Relaxed structures from a DFT study of one NH3 molecule on free-standing monolayer 1H-MoS2 with a hole of one ring (three Mo and three S columns)

They can include metastable forms, forms that only their symmetry keeps from distorting, and reference structures, such as a clean host or a free molecule. Many lattices were held, and may come from another functional. Learned potentials proposed many of the starting structures, and made any amorphous part.

A sheet (3 H, 24 Mo, 1 N and 48 S atoms), relaxed in r2SCAN+rVV10:
76
Lattice="14.2902 8.2505 0 -14.2902 8.2505 0 0 0 17" pbc="T T F"
S -11.171 6.49 6.919
S 11.169 6.49 6.918
S -0.001 3.453 7.003
S -3.155 3.618 6.957
S 3.154 3.619 6.957
S -6.359 3.678 6.969
S 6.358 3.678 6.969
S -7.955 6.439 6.966
S -4.762 6.416 6.963
S -1.581 6.368 6.972
S 1.58 6.368 6.972
S 4.761 6.416 6.963
S 7.954 6.44 6.966
S -9.575 9.193 6.964
S -6.347 9.18 6.962
S -3.164 9.172 6.965
S -0.001 9.159 6.976
S 3.163 9.172 6.964
S 6.346 9.181 6.962
S 9.574 9.193 6.963
S -4.732 11.946 6.969
S 4.731 11.945 6.969
S -1.538 11.979 6.975
S 1.537 11.979 6.975
H -0.855 15.217 7.436
H 0.851 15.218 7.437
N -0.002 14.979 7.958
Mo -3.173 1.849 8.511
Mo 3.172 1.849 8.511
Mo -1.551 4.485 8.516
Mo 1.549 4.485 8.516
Mo -7.957 4.605 8.518
Mo -4.75 4.582 8.519
Mo 4.749 4.583 8.519
Mo 7.956 4.605 8.518
Mo -6.354 7.345 8.522
Mo -3.17 7.322 8.52
Mo -0.001 7.304 8.521
Mo 3.169 7.323 8.52
Mo 6.353 7.345 8.522
Mo -9.596 7.354 8.503
Mo 9.595 7.354 8.503
Mo -7.941 10.085 8.52
Mo -4.752 10.098 8.521
Mo -1.586 10.098 8.528
Mo 1.585 10.097 8.528
Mo 4.752 10.098 8.521
Mo 7.94 10.085 8.52
Mo -3.118 12.919 8.5
Mo -0.001 12.859 8.543
Mo 3.117 12.919 8.5
H -0.002 15.538 8.812
S -0.001 3.449 10.024
S -11.3 6.558 9.964
S 11.299 6.559 9.963
S -3.153 3.61 10.074
S 3.151 3.61 10.074
S -6.359 3.678 10.07
S 6.358 3.678 10.071
S -7.975 6.444 10.067
S -4.762 6.414 10.079
S -1.582 6.362 10.066
S 1.58 6.363 10.066
S 4.761 6.414 10.079
S 7.974 6.445 10.067
S -9.587 9.186 10.065
S -6.349 9.183 10.082
S -3.168 9.166 10.079
S -0.001 9.152 10.072
S 3.167 9.166 10.079
S 6.348 9.183 10.081
S 9.586 9.186 10.065
S -4.717 11.959 10.061
S -1.553 11.968 10.074
S 1.552 11.967 10.074
S 4.716 11.959 10.061

A sheet (3 H, 24 Mo, 1 N and 48 S atoms), relaxed in r2SCAN+rVV10:
76
Lattice="14.2902 8.2505 0 -14.2902 8.2505 0 0 0 17" pbc="T T F"
S -0.03 3.577 6.923
S 3.082 14.688 6.925
S -3.169 3.617 6.957
S 3.151 3.592 6.979
S -6.36 3.671 6.961
S 6.363 3.675 6.975
S -7.979 6.436 6.965
S -4.774 6.418 6.954
S -1.595 6.394 6.959
S 1.583 6.374 6.964
S 4.771 6.406 6.96
S 7.991 6.438 6.968
S 11.302 6.525 6.999
S -9.604 9.185 6.98
S -6.358 9.181 6.961
S -3.172 9.173 6.957
S -0.003 9.158 6.962
S 3.17 9.158 6.954
S 6.358 9.169 6.956
S 9.585 9.176 6.952
S 1.547 11.949 6.958
S 4.74 11.924 6.959
S -4.72 11.952 6.968
S -1.553 11.963 6.953
H 0.663 1.372 7.509
H -12.776 8.145 7.508
N 1.307 0.758 8.025
Mo 3.157 1.824 8.549
Mo -1.568 4.519 8.499
Mo 1.546 4.493 8.502
Mo -4.76 4.586 8.512
Mo 4.758 4.579 8.527
Mo 7.971 4.603 8.519
Mo -9.626 7.345 8.503
Mo -6.364 7.34 8.515
Mo -3.18 7.33 8.514
Mo -0.007 7.311 8.511
Mo 3.173 7.32 8.515
Mo 6.37 7.338 8.515
Mo 9.636 7.354 8.512
Mo -7.946 10.083 8.528
Mo -4.752 10.099 8.516
Mo -1.59 10.099 8.512
Mo 1.59 10.086 8.512
Mo 4.758 10.083 8.514
Mo 7.952 10.076 8.512
Mo 11.107 10.079 8.506
Mo -0.011 12.83 8.507
Mo 6.329 12.841 8.511
Mo -3.105 12.919 8.513
Mo 3.129 12.885 8.5
H 0.842 0.49 8.894
S -0.03 3.448 9.969
S 11.309 6.529 10.019
S 2.973 14.752 9.971
S -3.16 3.613 10.059
S 3.155 3.617 10.076
S -6.359 3.671 10.063
S 6.372 3.68 10.071
S -7.991 6.437 10.058
S -4.773 6.415 10.073
S -1.591 6.378 10.06
S 1.578 6.361 10.057
S 4.773 6.418 10.075
S 7.995 6.443 10.063
S -9.581 9.176 10.077
S -6.347 9.176 10.075
S -3.168 9.172 10.072
S -0.002 9.158 10.063
S 3.169 9.16 10.073
S 6.36 9.172 10.072
S 9.591 9.18 10.069
S 4.729 11.934 10.061
S -4.714 11.954 10.064
S -1.546 11.967 10.07
S 1.547 11.958 10.06
